Q: What does PBEsol give for MgPt₃Sn₅ (Imm2)?
A: The modulus of rigidity is 35 GPa and the E-modulus is 94 GPa.

Task: estimate the r2SCAN result for Co₂HfGe (Pnma).
Answer: modulus of rigidity 68 GPa and E-modulus 178 GPa

Task: estimate the LDA result for ScHf₈TiN₁₂ (C2/m).
Answer: modulus of rigidity 167 GPa and E-modulus 408 GPa

Q: What does r2SCAN give for CuMoSBr (P63/m)?
A: The modulus of rigidity is 12 GPa and the E-modulus is 31 GPa.

Q: What does r2SCAN give for PmSmF6 (P321)?
A: The modulus of rigidity is 56 GPa and the E-modulus is 146 GPa.

Task: estimate the r2SCAN result for Pt₂GeSi (P2₁/c).
Answer: modulus of rigidity 68 GPa and E-modulus 180 GPa

Q: What does r2SCAN+rVV10 give for InTa₃S₆ (R32)?
A: The modulus of rigidity is 31 GPa and the E-modulus is 73 GPa.

Q: What does r2SCAN+rVV10 give for Ga₈BiAs₇ (F4̄3m)?
A: The modulus of rigidity is 43 GPa and the E-modulus is 108 GPa.

Q: What does PBEsol give for Ti₈Pt₈Si₇As (F4̄3m)?
A: The modulus of rigidity is 69 GPa and the E-modulus is 184 GPa.

Q: What does r2SCAN give for Cu₈Ni₄Fe₃AlS₁₆ (P4̄)?
A: The modulus of rigidity is 29 GPa and the E-modulus is 79 GPa.

Q: What does PBEsol give for ThHfC₂ (R3̄m)?
A: The modulus of rigidity is 111 GPa and the E-modulus is 277 GPa.

Q: What does r2SCAN give for Ag₂Au₃Sc₅O₁₀ (Cmcm)?
A: The modulus of rigidity is 44 GPa and the E-modulus is 120 GPa.

Q: What does r2SCAN give for Lu2OCl4 (P42/n)?
A: The modulus of rigidity is 17 GPa and the E-modulus is 45 GPa.

Task: estimate the r2SCAN result for Ti₂MoC₃ (P6₃/mmc).
Answer: modulus of rigidity 216 GPa and E-modulus 521 GPa

Task: estimate the r2SCAN+rVV10 result for CuHg₂Be₂GaTe₆ (P222₁).
Answer: modulus of rigidity 25 GPa and E-modulus 66 GPa

Q: What does r2SCAN give for WMo2Al8 (C2/m)?
A: The modulus of rigidity is 117 GPa and the E-modulus is 281 GPa.